DFT results

Task: estimate the PET-OMat-S (machine-learned potential) result for Ga1 Ni1 Zn1 (P42/mmc, #131).
Answer: shear modulus (Hill average) 51.39 GPa, Young's modulus (Hill average) 132.5 GPa, elastic constant C11 201.3 GPa, elastic constant C12 17.43 GPa, elastic constant C13 76.59 GPa and elastic constant C33 214.3 GPa

Task: estimate the DFT-LDA result for FePdNi2 (P4/mmm).
Answer: net magnetic moment 1.14 μB per atom

Task: estimate the r²SCAN result for Al2 Co1 Fe1 Ir2 Mn2 (P-4m2, #115).
Answer: theoretical band gap 0.00 eV

Task: estimate the r²SCAN result for ordered NbSe0.5S0.5 (Pmm2, #25) (SL with (m, n) = (1, 1)).
Answer: formation energy -0.89 eV per atom